Simulation summary

Compound, Symmetry, Functional, Reflectance (450 nm) [%], Reflectance (550 nm) [%], Reflectance (633 nm) [%], Reflectance (650 nm) [%]
Hf2Ir5Ga, Pbam, DFT-r2SCAN, 53, 51, 48, 48